Q: What does ωB97M-V//ωB97X-D3(BJ) give for gas-phase fragmentation of the SiH(CF3)⁻ anion to SiH⁻ and neutral CF3 (remark: not checked against measurements)?
A: The 0 K dissociation energy is 3.66 eV.

Q: What does r2SCAN + transition-state theory give for H_i in a-In-Ga-O (In:Ga = 1:2) (180-atom supercell, sample 7) (remark: a learned potential made the glass; not checked against measurements)?
A: The proton diffusivity relative to that of the deuteron at 100 °C is 2.8, the proton diffusivity relative to that of the deuteron at 200 °C is 2.1, the proton diffusivity relative to that of the deuteron at 300 °C is 1.8 and the proton diffusivity relative to that of the deuteron at 400 °C is 1.6.

Q: What does DFT-r2SCAN give for a Zn atom (bonded to 4 O; 3.49 Å from the defect) at an O vacancy (charge 0; the missing O was bonded to 2 Ga and 1 Zn; nearest metals Ga at 1.4 Å, Ga at 1.6 Å, Zn at 2.2 Å, Ga at 3.3 Å and In at 3.3 Å) in a-InGaZnO4 (low density, 5.24 g/cc) (remark: not checked against measurements; a learned potential made the glass; with the core hole its sign may differ)?
A: The Zn 1s binding energy shift without final-state effects, relative to the Zn average in the defect-free film is 0.20 eV and the ΔEB(Zn 1s, initial state) with respect to the same site in the defect-free cell is 0.04 eV.

Q: What does HSE06-D3//r2SCAN+rVV10 give for adsorption structure of SiH3(NiPr2) on bare, non-hydroxylated β-Ga2O3(010) (coverage 0.73 per nm², reacted: split into SiC6H16N (on Ga and O) and H (on Ga), 1 Si-H bond opened) (remark: not checked against measurements; the surface is metastable, as it has a lower form; other products may be lower)?
A: The adsorption energy with surface reaction, referenced to the gas-phase molecule (exothermic negative) is -3.61 eV.

Task: estimate the ωB97M-V without VV10//ωB97X-D3(BJ) result for gaseous LuOF (name: fluorooxolutetium) (remark: not checked against measurements).
Answer: orientationally averaged static electronic polarizability 5.46 Å³

Task: estimate the HISS result for an N-Si2Ga dangling bond near the polar Al0.25Ga0.75N/Si3N4 interfaces (1.4 Å into the amorphous Si3N4 from interface 1, the metal face, (0001), of Al0.25Ga0.75N against Si3N4) (remark: one site in one model; the same calculation in HSE06 missed its lab check).
Answer: (0/-1) charge transition level above the VBM of Al0.25Ga0.75N 1.17 eV

Task: estimate the rev-vdW-DF2 result for an ordered monolayer of the phosphonic acid C4H11O3P (R-PO(OH)2 → RPO3H* + ½ H2, R = butyl) on bare Cu(100) substrate (molecules packed at 5.26 per nm², 2 to a cell) (remark: not checked against measurements).
Answer: work function of the bare surface 4.81 eV

Q: What does RPBE//r2SCAN+rVV10 give for the reaction HfH3* + Cl* + H2(g) → HfH4* + HCl(g) at a top Hf atom (originally bonded to 4 O and 3 Cl) on chlorinated m-HfO2(-111), Cl areal density 9.2 × 10¹⁴ cm⁻² (surface unit cell of 1.31 nm²) (remark: not checked against measurements; includes the strain of a crowded layer; may include a rearrangement of the surface)?
A: The reaction energy of ligand uptake is 1.30 eV.